Simulation summary

Compound, Symmetry, Case, Theory, Remark, Result, measured
tetragonal Nb4N5, "I4/m, no. 87", "(100) surface, 6.8 Å film", HSE, -, D(E) averaged from about 0.2 eV below to about 0.2 eV above EF 0.213 states/eV per atom, -
IrCo8, I4/mmm, "(001) surface, 5.3 Å film", HSE, "doubtful: the cells may be in different spin or electronic states, so their differences needn't come from the stated change", work function φ 4.33 eV, -
orthorhombic PuI3, "Cmcm, no. 63", -, HISS, doubtful, calculated Eg 2.69 eV, -
BaSrZn2Sn2, P-3m1, "neutral Sn vacancy, 24-atom cell", r²SCAN, -, average displacement of first-nearest-neighbor atoms away from the defect site 0.022 Å; maximum host-atom displacement 0.063 Å, -
cubic PuRu, "Pm-3m, no. 221", "(110) surface, 7.0 Å film", WC, doubtful, D(E) averaged from about 0.2 eV below to about 0.2 eV above EF 2.850 states/eV per atom; spin polarization near the Fermi level 72.44 %; largest local spin magnetic moment μ_spin 4.746 μB, -
rhombohedral PdAuIn, "R-3m, no. 166", "(11-20) surface, 8.8 Å film", GGA-PBEsol, -, surface energy 0.89 J m⁻², -
Cu2HgSiSe4, Pmn21, "W substituting for Hg, 1 in 4", r2SCAN+D3(BJ), -, calculated HOMO-LUMO gap 0.000 eV, -
PdAuIn2, Fm-3m, -, HSE, -, calculated Eg 0.00 eV, -
tetragonal CaRhGe3, "I4mm, no. 107", -, DFT-LDA, -, D(E) averaged from about 0.4 eV below to about 0.4 eV above EF 0.375 states/eV per atom, -
orthorhombic Ti3IrO, "Cmcm, no. 63", "(110) surface, 11.4 Å film", r2SCAN+rVV10, "doubtful: the cells may differ in a second way, such as a distortion that only some of them made, so their differences needn't come from the stated change", work function φ 3.61 eV, -
monoclinic Ti3Mo5, "C2/m, no. 12", -, r²SCAN, -, shortest interatomic contact 2.663 Å, -
triclinic Nb5S2, "P-1, no. 2", "neutral S vacancy (VS), 28-atom cell", GGA-PBEsol, -, D(E) averaged from about 0.4 eV below to about 0.4 eV above EF 0.733 states/eV per atom, -
Sc2Pt5Zn, -, "(100) thin film, about 8 Å thick (on the ordered crystal's own axes)", r²SCAN, -, work function φ 3.96 eV, -
orthorhombic Mn7CrCo, "Fmm2, no. 42", -, GGA-PBEsol, doubtful: the cell and its end members may not have kept one structure, mixing energy relative to Mn8Co and Cr8Co in the I4/mmm structure 15.89 meV/atom, -
tetragonal Th2Pd2In, "P4/mbm, no. 127", "substitutional Ga impurity at the In site (GaIn), 1 in 6", PET-OMat-S (machine-learned potential), -, energy of substitution 0.12 eV, -
rhombohedral ScRu2CoGa4, "R-3m, no. 166", -, HSEsol, -, calculated Eg 0.00 eV, -
orthorhombic Pb2CdSSe2, "Imm2, no. 44", -, HSE, doubtful, conduction-band effective mass 0.18 m0, -
trigonal In5AlP2As4, "P3m1, no. 156", -, r²SCAN, -, lattice parameter along the a axis 4.207 Å; c-axis lattice parameter 20.82 Å, -
trigonal Zr3NbAl2C2, "P3m1, no. 156", "(11-20) surface, 8.1 Å film", EV93, -, calculated Eg 0.00 eV, -
Hf2Ti3Ge4, P21/c, -, EV93, -, calculated Eg 0.00 eV, -
tetragonal MgZnO2, "P4/nmm, no. 129", "(100) surface, 4.5 Å film", HSE, -, calculated Eg 1.41 eV, "Mg0.5Zn0.5O (alloy): band gap 4.5 eV (film, metastable solid solution)"
tetragonal CuIrIn4, "P4/mmm, no. 123", -, r²SCAN, doubtful, mixing energy relative to IrIn2 and CuIn2 in the Fm-3m structure -7.738 meV/atom, -
orthorhombic YAlO3, -, "substitutional La impurity at the Y site (LaY), 1 in 8", optB88-vdW, doubtful: it includes the strain energy of another functional's geometry, energy of substitution 0.58 eV, -
HfZrTi2Si8, Pm, "neutral Si vacancy (site 6 of 8), 24-atom cell, from the pure elements", SevenNet-0 (machine-learned potential), -, E_form 0.96 eV, -